DFT results

diffusion of the interstitial C along the coincidence interface of tetragonal MoSi2(110) with β-Si3N4(0001) (matched at 3:1 surface cells, rotated by 29.9°, Si3N4 strained by 3.1% and 2.8%) was studied in RPBE (remark: the same calculation in r2SCAN missed its lab check; an idealized interface), where its migration barrier (along [-111]) equals 2.59 eV, its migration barrier (in the plane, perpendicular to [-111]) equals 2.54 eV, its migration barrier in the easiest direction minus the bulk's equals 2.18 eV and its migration barrier in the easiest direction minus the bulk's, plus the segregation energy equals -2.20 eV. Li hopping between interstitial positions in V₂N (divanadium nitride) (P3̄1m) was studied in RPBE on r²SCAN geometries (remark: not checked against measurements), where its migration barrier (in all three dimensions) equals 0.96 eV and its solution energy at the highest saddle (against bulk Li) equals 4.75 eV. Within PBEsol on r²SCAN geometries, vacancy-mediated Cd diffusion in Ti₃SiC₂ (titanium silicon carbide) (P6₃/mmc) (substitutional on the Si site, paired with V_Si) (remark: not checked against measurements; activation energies built on it missed their lab check) is found to have a migration barrier (within the (001) plane) of 0.80 eV and a top of the highest hop in which the guest moves (above the lowest guest-vacancy pair) of 0.79 eV. Within RPBE on r²SCAN geometries, vacancy-mediated vanadium diffusion in HfB₂ (hafnium diboride) (P6/mmm) (substitutional on the Hf site, paired with V_Hf) (remark: not checked against measurements; activation energies built on it missed their lab check) is found to have a migration barrier (within the (001) plane) of 5.78 eV, a upper bound on the migration barrier (in all three dimensions) of 8.45 eV and a top of the highest hop in which the guest moves (above the lowest guest-vacancy pair) of 5.10 eV.